DFT results

hydroxylated monoclinic HfO2(-111) surface (2.3 terminal OH/nm², 2.3 bridging OH/nm²), surface Hf atom (bonded to 6 O, and to O of the adsorbate; 1.6 Å below the adsorbate-free surface's top heavy atom) beside the adsorbed product of the step O-AlMeCl* + H2O → O-AlCl(OH)* + CH4 (earlier: AlMe2Cl monomer binds at O-H and loses Me as CH4), surface coverage 0.76 nm⁻² by r²SCAN ΔSCF on r²SCAN+rVV10 geometries (remark: its lab check passed, but had no case like this; the product may have lower forms; less sure for a transition metal in a compound) => Hf 4f7/2 CLS relative to the substrate component 0.23 eV, Hf 4f7/2 XPS shift due to initial-state effects, measured from the substrate's own peak 0.10 eV, Hf 4f7/2 XPS shift due to final-state effects, measured from the substrate's own peak 0.13 eV